r²SCAN predicts that Al2 Ga1 Rh1 (space group P6₃/mmc, No. 194) has a bulk modulus B_0 of 146 GPa.
r²SCAN predicts that Hg8 Mg1 S12 Zn3 (space group Fmm2, No. 42) has a bulk modulus B_0 of 63 GPa.
r²SCAN gives C1 Sc1 Ta1 (space group R-3m, No. 166) a bulk modulus B_0 of 144 GPa.
r2SCAN+U+rVV10 predicts that Tl3V5O14 (space group P31m) has a bulk modulus B_0 of 51 GPa.
r²SCAN gives Ba7 La1 Mn1 Nb15 O48 (space group P1, No. 1) a bulk modulus B_0 of 102 GPa.
r²SCAN gives Fe3 Si6 Y2 (space group P-3m1, No. 164) a bulk modulus B_0 of 126 GPa.
r²SCAN gives C5 O1 Ti6 (space group P4/mmm, No. 123) a bulk modulus B_0 of 258 GPa.
r²SCAN predicts that Ga1 P2 Te4 Zr4 (space group P2/m, No. 10) has a bulk modulus B_0 of 42 GPa.
r²SCAN gives D024 HfPd3 (space group P63/mmc) a bulk modulus B_0 of 196 GPa.
r²SCAN gives Rb3Sc8S12 (space group P-3m1) a bulk modulus B_0 of 55 GPa.
r²SCAN predicts that As1 Hf4 N4 Te1 (space group P-3m1, No. 164) has a bulk modulus B_0 of 149 GPa.
r²SCAN predicts that O6 Si2 Ti1 (space group C2/m, No. 12) has a bulk modulus B_0 of 87 GPa.
r²SCAN predicts that AgPbZn2(AsO4)3 (space group C2/c) has a bulk modulus B_0 of 92 GPa.
r²SCAN predicts that Ta4Ni7Al4 (space group P-43m) has a bulk modulus B_0 of 196 GPa.
r²SCAN predicts that Re1 Ta2 (space group I4/mmm, No. 139) has a bulk modulus B_0 of 263 GPa.
r²SCAN gives Al1 Au1 Si1 (space group F-43m, No. 216) a bulk modulus B_0 of 115 GPa.
r²SCAN predicts that Fe12 Ga3 Rh16 (space group Fm-3m, No. 225) has a bulk modulus B_0 of 209 GPa.
r²SCAN gives Co3 Ru3 W2 (space group P-6m2, No. 187) a bulk modulus B_0 of 267 GPa.
r2SCAN+U predicts that Ga1 Gd1 O5 Ti1 (space group Pbam, No. 55) has a bulk modulus B_0 of 180 GPa.
r²SCAN gives Nb3 O7 (space group C2/m, No. 12) a bulk modulus B_0 of 176 GPa.
r2SCAN+rVV10 predicts that F4 In1 Tl1 (space group P2₁/m, No. 11) has a bulk modulus B_0 of 40 GPa.
r2SCAN+rVV10 predicts that Bi3 Nb2 Sc3 (space group P6₃/mcm, No. 193) has a bulk modulus B_0 of 96 GPa.
r²SCAN gives Ge4 Hf8 Pd1 Te8 (space group R3m, No. 160) a bulk modulus B_0 of 35 GPa.
r²SCAN gives Er3Rh2Ge2Si (space group Cmcm) a bulk modulus B_0 of 118 GPa.
r²SCAN gives AmF2 (space group Pnma) a bulk modulus B_0 of 76 GPa.
r2SCAN+rVV10 gives Be1 Cr1 O4 (space group P3₁21, No. 152) a bulk modulus B_0 of 29 GPa.
r2SCAN+rVV10 predicts that Ga2 Mg1 Na4 O8 Sn1 (space group P2/m, No. 10) has a bulk modulus B_0 of 126 GPa.
r²SCAN gives Hf4 Mg2 N8 Nb1 Ti1 (space group I4/mmm, No. 139) a bulk modulus B_0 of 263 GPa.
r²SCAN predicts that Hf1 N2 Sc1 (space group P-3m1, No. 164) has a bulk modulus B_0 of 221 GPa.
r2SCAN+rVV10 gives In3 Ir9 K3 Sn8 (space group R-3m, No. 166) a bulk modulus B_0 of 52 GPa.
r2SCAN+rVV10 gives Ba2BeSiO2N2 (space group Pmna) a bulk modulus B_0 of 109 GPa.
r2SCAN+rVV10 gives In2 S2 Se1 (space group Cc, No. 9) a bulk modulus B_0 of 29 GPa.